Simulation summary

* Ga3NP2 (Imm2), neutral Ga vacancy (next to 1 N), 30-atom cell, from the pure elements: DFT (LDA) (remark: doubtful: it includes the strain energy of another functional's geometry) formation energy 4.15 eV
* ScHfGa6 (P4/mmm), neutral Hf-on-Sc antisite, 32-atom cell, from the pure elements: SevenNet-l3i5 (machine-learned potential) formation energy 0.54 eV